Calculated properties

PET-OMAD-S (machine-learned potential) run on CdAlAsS (R3m, No. 160) (remark: without LO-TO splitting) finished: highest-frequency Γ mode without LO–TO splitting = 408 1/cm
GGA-PBEsol run on Ba2GaNbO6 (Fm-3m), +3% biaxial strain in the (111) plane finished: lowest optical phonon frequency at Γ (imaginary shown as negative) = 105.9 1/cm, one-third of the trace of the high-frequency dielectric tensor = 5.196, orientationally averaged refractive index in the long-wavelength limit = 2.279, birefringence Δn (ne − no) = -0.026